First-principles data

crystal	case	functional	remark	result
dangling bond of Ge3≡Ge• type near the Ge(001)/GeO2 interface	1.5 Å into the Ge from interface 2, total charge 0, reaction: Ge-H → bare Ge + H on a nearby anion	HSE06	one path at one site in one model; not checked against measurements	forward reaction barrier 0.68 eV; E_TS − E_FS 0.22 eV; energy change of the reaction (products minus reactants) 0.46 eV
C on O's site in a stack of orthorhombic Hf0.5Zr0.5O2 between W(001) electrodes with 6.0 more O per nm²	in the electrode's outer plane at interface 1, at a site bonded to 1 W + 2 Zr, 7.5×10¹³ per cm²	PBEsol	one site in one model; the defect moves or rebonds away from this site; only its sign was checked against measurements	change in electron barrier height, ΔΦ_B,n (positive = higher EWF) -0.17 eV
BPSG dielectric containing three boron and two phosphorus atoms per 14 silicon atoms (represented by Si28B6P4O75)	one HCl molecule, at one cell's bottleneck, in a ring of 8 Si, 2 B, 1 P and 11 O atoms, centred 1.31 Å from the nearest atom of the undisturbed glass, closest contact H to O 2.19 Å	r2SCAN on r2SCAN+rVV10 geometries	not checked against measurements; the glass is a bond-switching model; for the intact gas, which may also react with the glass	bottleneck energy of the easiest permeation path through the glass, relative to the permeant in vacuum 1.55 eV; diffusion activation energy E_D (maximum along the most favourable pathway through the glass, measured from the most stable site) 1.70 eV
reaction cod* + O* → cyclo[CCH2CH2CHCHCH2CH2CH]* + OH* on Ru(0001)	cod: 1,5-cyclooctadiene	rev-vdW-DF2	not checked against measurements	Δ_rE for separately adsorbed species 0.30 eV
pristine Rh(111)	surface Rh atom (bonded to 9 Rh, and to C of the adsorbate; level with the adsorbate-free surface's top heavy atom; one of 3 alike) beside reacted AlMe2(OiPr) (split into C4H10AlO (on Rh) and CH3 (on Rh)), coverage 1.01 per nm²	r2SCAN on r2SCAN+rVV10 geometries	other products may be lower	ground-state Bader charge of Rh 0.04 e; Bader charge of Rh with the core hole (hole charge included) -0.07 e
bare CoSi2(111), ending in a Si-Co-Si trilayer	surface Co atom (bonded to 6 Si, and to N of the adsorbate; 0.5 Å below the adsorbate-free surface's top heavy atom; one of 2 alike) beside reacted NF3 (split into N (on Co and Si) and 3 × F (on Si)), coverage 0.91 per nm²	r2SCAN+rVV10	other products may be lower	Co-Si bond length (min) 2.25 angstrom; largest bond length d(Co–Si) 2.46 angstrom; length of the Co-N bond to the adsorbed species 1.91 angstrom
gaseous MoO2Br2	name: dibromodioxomolybdenum	ωB97M-V//ωB97X-D3(BJ)	-	Mo 4d AO contribution to the excess-electron MO (optimized anion) 59 %; Br 4p AO contribution to the excess-electron MO (optimized anion) 18 %; O 2p AO contribution to the excess-electron MO (optimized anion) 16 %; weight of the relaxed anion's excess-electron orbital outside the span of the occupied free-atom shells 5 %; r_rms (added-electron orbital, anion at its optimized geometry) 1.7 angstrom
interstitial O in amorphous InGaZnO4	at a site where it rests at charge 0 as a peroxide ion, with O bonded to Zn at 2.05 Å, Ga at 2.07 Å, and O bonded to Ga at 1.95 Å, Zn at 2.10 Å, In at 2.28 Å	DD-PBE0	a learned potential made the glass; not checked against measurements, and a related check on crystals missed; a single hole may be bound too weakly; one site in one model	trap depth E_c − E_t (0/1-) 1.51 eV; trap depth E_c − E_t (1-/2-) 1.58 eV; trap level E_t − E_v (0/1-) 1.79 eV; trap level E_t − E_v (1-/2-) 1.71 eV
otherwise hydrogen-saturated 2×1 silicon (001) surface	band of the antisymmetric deformation of SiH3 bonded to Si (2 modes per cell) at the reacting site after the step Si2H6(g) → Si2H5* + H* (at the two atoms of one dimer (bare Si and bare Ge)), 2.4 nm² cell	r2SCAN+rVV10	not checked against measurements; this method's intensities are noisy on Si and Ge, and weak ones by twofold or more; the product may have lower forms	integrated IR absorption intensity per cell, polarised along the surface normal 42 km/mol
bare W(110) versus amorphous Si3N4 with 4.3 NH2 and 4.3 NH per nm²	initial uptake of tetrakis(dimethylamido)hafnium after the inhibitor thiophene (100 Pa; a layer with a one-molecule gap in each cell wherever it stays), precursor at 10 Pa	transition-state theory on rev-vdW-DF2//r2SCAN+rVV10 (no better than guessing on published processes)	this method missed its lab check on sticking probabilities; first steps on ideal surfaces, not a film's selectivity; one patch of a glass that a learned potential made; the slab has a lower form; this approach missed its lab check on selectivity; uptake on W(110) is rough	log10(R_W(110)/R_Si3N4) for uptake at 150 °C -2.6; log10(R_W(110)/R_Si3N4) for uptake at 250 °C -2.1; log10(R_W(110)/R_Si3N4) for uptake at 350 °C -1.8
amorphous Si3N4 with 4.3×10¹⁴ cm⁻² NH2 and 4.3×10¹⁴ cm⁻² NH	bis(ethylcyclopentadienyl)ruthenium adsorbed, 1.16 nm² cell	r2SCAN+rVV10	crowded by its periodic images; one patch of a glass that a learned potential made; the slab has a lower form	closest approach of the molecule's H to any surface Si atom 2.65 angstrom; adsorbate net charge from Bader analysis -0.01 e
alpha-zinc diphosphide	-	r2SCAN+rVV10//rev-vdW-DF2	not checked against measurements	formation energy from the elements (from solid Zn and black phosphorus) -0.32 eV atom⁻¹
single hydrogen atom at an oxygen vacancy site in a-In2O3	mean over sites	HISS	a learned potential made the glass; not checked against measurements; only 7 of 21 sites gave a value; leaves out levels buried in the valence band, so may be too shallow; some of its traps are shallow in r2SCAN, and may ionise in a larger cell	occupied Kohn–Sham defect level relative to the CBM, q = -1 -0.80 eV
amorphous In-Ga-Zn-O (In:Ga:Zn = 2:3:1)	O atom (bonded to 1 In, 1 Ga and 1 Zn at 1.82 to 2.08 Å), defect-free, quenched sample 1	r2SCAN with semicore states	such values missed their lab check; a learned potential made the glass	nuclear quadrupole coupling constant C_Q of ¹⁷O 4.92 MHz
SF4/α-quartz SiO2(0001), geminal silanol density 9.7 nm⁻²	coverage 0.70 per nm², intact	r2SCAN+rVV10	-	Bader net charge on the adsorbed molecule or its fragments -0.02 e; ΔE_vac on adsorption 0.03 eV
In-site-doped InGaZnO4 (R3m, Zr/(Zr + In) = 6.25 at.%, N_Zr = 7.7×10²⁰ cm⁻³)	crystal with Ga and Zn in separate layers, periodic array of neutral dopants, at the undoped r2SCAN lattice, no spin-orbit coupling	TASK on r2SCAN geometries	the same calculation in HSE06 missed its lab check	theoretical electron-induced band gap change in the pristine host (jellium model, equal carrier density) -0.023 eV; shift of the absorption edge to higher energy in the dopant-free host with the same number of extra electrons in jellium 0.906 eV; Drude effective mass of the pure host with as many conduction electrons on a homogeneous positive background 0.399 mₑ; unscreened free-carrier plasma energy of the undoped crystal with as many electrons and a uniform neutralising background 1.63 eV